Simulation summary

compound; functional; remark; result
Al0.0625Ga0.9375Sb/Al0.25Ga0.75Sb heterojunction, coherently strained to (001)-oriented InAs; HSE06 + spin-orbit coupling; -; "conduction band offset of Al0.25Ga0.75Sb with respect to Al0.0625Ga0.9375Sb 0.164 eV; valence band offset of Al0.0625Ga0.9375Sb with respect to Al0.25Ga0.75Sb 0.0827 eV; theoretical Eg(Al0.0625Ga0.9375Sb) 0.652 eV; theoretical Eg(Al0.25Ga0.75Sb) 0.898 eV"
InAs0.625Sb0.375/InAs0.9375Sb0.0625 heterojunction, coherently strained to (001)-oriented GaSb; HSE06 + spin-orbit coupling; a layer has next to no gap; "conduction band offset of InAs0.9375Sb0.0625 with respect to InAs0.625Sb0.375 -0.162 eV; valence band offset of InAs0.625Sb0.375 with respect to InAs0.9375Sb0.0625 0.349 eV; theoretical Eg(InAs0.625Sb0.375) 0.0221 eV; theoretical Eg(InAs0.9375Sb0.0625) 0.208 eV"
In0.5625Al0.1875Ga0.25Sb/InSb heterojunction, coherently strained to (001)-oriented InSb; HSE06 + spin-orbit coupling; -; "conduction band offset of InSb with respect to In0.5625Al0.1875Ga0.25Sb -0.0948 eV; valence band offset of In0.5625Al0.1875Ga0.25Sb with respect to InSb 0.0358 eV; theoretical Eg(In0.5625Al0.1875Ga0.25Sb) 0.136 eV; theoretical Eg(InSb) 0.0771 eV"
β-Ga2O3/β-In0.5Ga1.5O3 heterojunction, coherently strained to (001)-oriented β-AlIn0.5Ga0.5O3; a dielectric-dependent hybrid + spin-orbit coupling; -; "conduction band offset of β-In0.5Ga1.5O3 with respect to β-Ga2O3 -0.271 eV; theoretical Eg(β-Ga2O3) 4.89 eV; theoretical Eg(β-In0.5Ga1.5O3) 4.58 eV"
Mg0.375Zn0.625O/Mg0.0625Zn0.9375O heterojunction, coherently strained to (0001)-oriented Mg0.0625Zn0.9375O; HSE06 + spin-orbit coupling; -; "conduction band offset of Mg0.0625Zn0.9375O with respect to Mg0.375Zn0.625O -0.460 eV; theoretical Eg(Mg0.375Zn0.625O) 3.34 eV; theoretical Eg(Mg0.0625Zn0.9375O) 2.61 eV"
Si/Si0.875Ge0.09375Sn0.03125 heterojunction, coherently strained to (001)-oriented Si; HSE06 + spin-orbit coupling; -; "conduction band offset of Si0.875Ge0.09375Sn0.03125 with respect to Si 0.0128 eV; valence band offset of Si with respect to Si0.875Ge0.09375Sn0.03125 -0.232 eV; theoretical Eg(Si) 1.12 eV; theoretical Eg(Si0.875Ge0.09375Sn0.03125) 0.903 eV"
In0.0625Ga0.9375As/In0.125Al0.0625Ga0.8125As0.75Sb0.25 on GaAs(001); HSE06 + spin-orbit coupling; -; "conduction band offset of In0.125Al0.0625Ga0.8125As0.75Sb0.25 with respect to In0.0625Ga0.9375As 0.0222 eV; valence band offset of In0.0625Ga0.9375As with respect to In0.125Al0.0625Ga0.8125As0.75Sb0.25 -0.388 eV; theoretical Eg(In0.0625Ga0.9375As) 1.19 eV; theoretical Eg(In0.125Al0.0625Ga0.8125As0.75Sb0.25) 0.825 eV"
In0.4375Ga0.5625Sb/In0.25Al0.75Sb heterojunction, coherently strained to (001)-oriented In0.25Al0.75Sb; HSE06 + spin-orbit coupling; -; "conduction band offset of In0.25Al0.75Sb with respect to In0.4375Ga0.5625Sb 0.800 eV; valence band offset of In0.4375Ga0.5625Sb with respect to In0.25Al0.75Sb 0.361 eV; theoretical Eg(In0.4375Ga0.5625Sb) 0.256 eV; theoretical Eg(In0.25Al0.75Sb) 1.42 eV"
Ge/Si0.6875Ge0.1875Sn0.125 on Si0.21875Ge0.78125(001); HSE06 + spin-orbit coupling; -; "conduction band offset of Si0.6875Ge0.1875Sn0.125 with respect to Ge -0.291 eV; valence band offset of Ge with respect to Si0.6875Ge0.1875Sn0.125 0.394 eV; theoretical Eg(Ge) 0.708 eV; theoretical Eg(Si0.6875Ge0.1875Sn0.125) 0.812 eV"
GaAs0.75P0.25/Al0.25Ga0.75As0.8125P0.1875 heterojunction, coherently strained to (001)-oriented GaAs; HSE06 + spin-orbit coupling; -; "conduction band offset of Al0.25Ga0.75As0.8125P0.1875 with respect to GaAs0.75P0.25 0.129 eV; valence band offset of GaAs0.75P0.25 with respect to Al0.25Ga0.75As0.8125P0.1875 0.132 eV; theoretical Eg(GaAs0.75P0.25) 1.51 eV; theoretical Eg(Al0.25Ga0.75As0.8125P0.1875) 1.77 eV"
In0.6875Ga0.3125As/In0.375Al0.625As heterojunction, coherently strained to (001)-oriented InP; HSE06 + spin-orbit coupling; -; "conduction band offset of In0.375Al0.625As with respect to In0.6875Ga0.3125As 0.800 eV; valence band offset of In0.6875Ga0.3125As with respect to In0.375Al0.625As 0.333 eV; theoretical Eg(In0.6875Ga0.3125As) 0.477 eV; theoretical Eg(In0.375Al0.625As) 1.61 eV"
In0.5Ga0.5As0.875P0.125/InP heterojunction, coherently strained to (001)-oriented InP; HSE06 + spin-orbit coupling; -; "conduction band offset of InP with respect to In0.5Ga0.5As0.875P0.125 0.225 eV; valence band offset of In0.5Ga0.5As0.875P0.125 with respect to InP 0.412 eV; theoretical Eg(In0.5Ga0.5As0.875P0.125) 0.747 eV; theoretical Eg(InP) 1.38 eV"
Si0.8125Ge0.1875/Si0.625Ge0.375 heterojunction, coherently strained to (001)-oriented Ge; HSE06 + spin-orbit coupling; -; "conduction band offset of Si0.625Ge0.375 with respect to Si0.8125Ge0.1875 0.171 eV; valence band offset of Si0.8125Ge0.1875 with respect to Si0.625Ge0.375 -0.0821 eV; theoretical Eg(Si0.8125Ge0.1875) 0.513 eV; theoretical Eg(Si0.625Ge0.375) 0.602 eV"
In0.5Ga0.5P/In0.0625Al0.25Ga0.6875P heterojunction, coherently strained to (001)-oriented GaAs; HSE06 + spin-orbit coupling; -; "conduction band offset of In0.0625Al0.25Ga0.6875P with respect to In0.5Ga0.5P -0.144 eV; valence band offset of In0.5Ga0.5P with respect to In0.0625Al0.25Ga0.6875P -0.0253 eV; theoretical Eg(In0.5Ga0.5P) 1.94 eV; theoretical Eg(In0.0625Al0.25Ga0.6875P) 1.77 eV"
In0.1875Ga0.8125Sb/GaAs0.25Sb0.75 on InAs(001); HSE06 + spin-orbit coupling; -; "conduction band offset of GaAs0.25Sb0.75 with respect to In0.1875Ga0.8125Sb -0.196 eV; valence band offset of In0.1875Ga0.8125Sb with respect to GaAs0.25Sb0.75 0.134 eV; theoretical Eg(In0.1875Ga0.8125Sb) 0.439 eV; theoretical Eg(GaAs0.25Sb0.75) 0.377 eV"
In0.1875Ga0.8125As0.3125Sb0.6875/InAs heterojunction, coherently strained to (110)-oriented InAs; HSE06 + spin-orbit coupling; -; "conduction band offset of InAs with respect to In0.1875Ga0.8125As0.3125Sb0.6875 -0.497 eV; valence band offset of In0.1875Ga0.8125As0.3125Sb0.6875 with respect to InAs 0.494 eV; theoretical Eg(In0.1875Ga0.8125As0.3125Sb0.6875) 0.303 eV; theoretical Eg(InAs) 0.300 eV"